wurtzite GaN (space group P63mc), Cd on Ga's site next to Mg on Ga's site by r²SCAN → E(d = 4.5 Å) − E(nearest pair) for q = -2 (lowest found) -0.21 eV